DFT results

We ran HISS on a Ga vacancy with added H near the interface of Si3N4 on the polar faces of Al0.25Ga0.75N (3.2 Å into the Al0.25Ga0.75N from interface 1, the metal face, (0001), of Al0.25Ga0.75N against Si3N4) (remark: one site in one model; a metastable level in HSE06; the defect moves or rebonds away from this site; includes a wider rearrangement of the stack; a broken-symmetry spin state; the same calculation in HSE06 missed its lab check) and found that its (+2/+1) charge transition level above the VBM of Al0.25Ga0.75N is 0.40 eV.
When Al-on-Si substitution near the SiO2/polar Al0.25Ga0.75N interfaces (3.8 Å into the amorphous SiO2 from interface 2, the N face, (000-1), of Al0.25Ga0.75N against SiO2, at a site bonded to 4 O) is calculated with HSE06 hybrid DFT (remark: one site in one model; this method missed its lab check), the (0/-1) charge transition level above the VBM of Al0.25Ga0.75N is 0.43 eV, the CTL (0/-1) depth below the Al0.25Ga0.75N CBM is 3.29 eV, the E_t − E_v (0/-1), a-SiO2 is 1.27 eV and the trap depth below the conduction band of amorphous SiO2, 0/-1 transition is 6.20 eV.